Simulation summary

## [Fe(NH₃)₂(OH)(H₂O)₃]2+ (solvent: water), octahedral, sextet
ωB97M-V/SMD//B3LYP-D4 with no outer waters results
intrinsic atomic orbital charge on Fe: 1.88 e
mean intrinsic atomic orbital charge per ammonia ligand: 0.18 e
intrinsic atomic orbital charge on the hydroxide ligand: -0.56 e
mean intrinsic atomic orbital charge per water ligand: 0.11 e
intrinsic atomic orbital charge on the most positive H: 0.442 e
spin population on Fe: 4.29